DFT results

According to DFT-PBEsol, Eu2MgO3 in Immm (-1.6% biaxial strain in the (010) plane) has a net magnetic moment μ of 2.33 Bohr magnetons per atom.

According to PBE+D3(BJ), VMoSSeTe2 in P3m1 (at 1 GPa) has a net magnetic moment μ of 0.13 Bohr magnetons per atom.

At the DFT-PBE level, CsCl-type caesium auride (uniaxially strained by -2.4% along [001]) (remark: without LO-TO splitting) shows a maximum zone-center phonon frequency (no LO-TO splitting) of 49 cm⁻¹.

According to DFT-PBEsol, hexagonal RbPb₂PBr₂ in P-6m2, hexagonal has a minimum optical phonon frequency ω_min at the Γ point (imaginary modes negative) of 38.77 cm⁻¹.

According to optB88-vdW, hexagonal Ba₂Ag₂PSb in P-6m2, hexagonal (remark: doubtful: it includes the strain energy of another functional's geometry) has a ΔE_f of -0.79 eV/atom.

At the rev-vdW-DF2 level, GeSc4Te7 in P-3m1 shows a calculated density of 5.435 g/cc, a mean distance to the closest neighbouring atom of 2.888 angstrom, a unit cell dimension a of 4.128 angstrom, a length of lattice vector c of 23.72 angstrom and an average nearest-neighbor distance at the 6-coordinate Sc site of 2.942 angstrom.

According to PET-OMat-S (machine-learned potential), rhombohedral Ge₃SiC in R3m, rhombohedral (uniaxially strained by -2% along [0001]) has an atomic volume of 18.1 A^3/atom.

According to DFT-r2SCAN, PbZr3O4F6 in Fm-3m (at 8 GPa) has an atomic volume of 11.2 A^3/atom.

At the PET-MAD-S 1.6+D3(BJ) (machine-learned potential) level, monoclinic HfPtS₄ in C2/m, monoclinic shows a compression modulus of 40 GPa.

At the EAM (force field) level, orthorhombic W₅Mo₂ in Fmmm, orthorhombic (-3% equibiaxial strain in (001)) shows an atomic volume of 15.3 A^3/atom.

At the DFT-PBEsol level, V2ZrSnH2 in Pmm2 shows a calculated density of 7.238 g/cc, a mean distance to the closest neighbouring atom of 2.028 angstrom, a unit cell dimension a of 3.960 angstrom, a unit-cell edge length b of 4.458 angstrom, a length of lattice vector c of 4.079 angstrom and an average nearest-neighbor distance at the 12-coordinate Zr site of 2.809 angstrom.

At the DFT (LDA) level, CaCd2As2 in P-3m1 (remark: doubtful: the gap is so narrow that the bands may be crossed or inverted) shows a calculated minimum direct band gap of 0.070 eV.

At the DFT-PBEsol level, monoclinic W₃Mo₂ in C2/m, monoclinic shows a unit cell dimension a of 9.952 angstrom, a unit-cell edge length b of 3.144 angstrom, a length of lattice vector c of 7.037 angstrom, a calculated density of 15.86 g/cc, a mean distance to the closest neighbouring atom of 2.722 angstrom and a conventional unit cell angle β of 135.0 °.

According to DFT-PBEsol, monoclinic HfZr₃Si₄ in Pm, monoclinic (shear strain of +1.2% between the [100] and [010] directions) has a DOS within ~0.2 eV of E_F of 0.258 states/eV per atom, a total energy per atom referenced to zero strain of 0.665 meV atom⁻¹ and a tangential stress of 1.030 GPa.

At the AM05 level, rhombohedral Co₂Ni₃Cu₂ in R3m, rhombohedral (-2% equibiaxial strain in (0001)) shows a net magnetic moment μ of 0.70 Bohr magnetons per atom.

At the PBE+D3(BJ) level, wurtzite CdS in P63mc (-1% uniaxial strain along [11-20]) shows a total energy per atom referenced to zero strain of 0.359 meV atom⁻¹ and a tension-positive uniaxial stress of -0.390 GPa.